Calculated properties

HSE06 gives Hf2GaB6 in P6/mmm a C33 of 239.4 GPa, a C44 of 157.9 GPa, a ν_VRH of 0.208, a longitudinal wave speed c_L in a polycrystal of 6.475 km s⁻¹, a polycrystalline transverse sound velocity of 3.930 km s⁻¹ and a θ_D^el of 605.9 K.
r2SCAN gives beta-SrCN2 in R-3m a C33 of 150.4 GPa, a C44 of 3.64 GPa and a ν_VRH of 0.402.